First-principles data

Q: What does r2SCAN give for a threefold-coordinated Si atom bonded to one Ge, one O and one Si near the interface of SiO2 with Si0.5Ge0.5(001) pseudomorphically strained to Si (0.7 Å into the Si0.5Ge0.5 from interface 2, total charge 0, reaction: Si-H → H in one of that atom's back bonds) (remark: one path at one site in one model; only H's modes are counted, with one too many at the saddle; the same calculation in HSE06 missed its lab check)?
A: The zero-point correction to the forward barrier (with hydrogen) is -0.049 eV, the zero-point correction to the forward barrier (with deuterium) is -0.034 eV, the zero-point correction to the reverse barrier (with hydrogen) is -0.014 eV, the zero-point correction to the reverse barrier (with deuterium) is -0.010 eV, the zero-point correction to the reaction energy (with hydrogen) is -0.035 eV and the zero-point correction to the reaction energy (with deuterium) is -0.025 eV.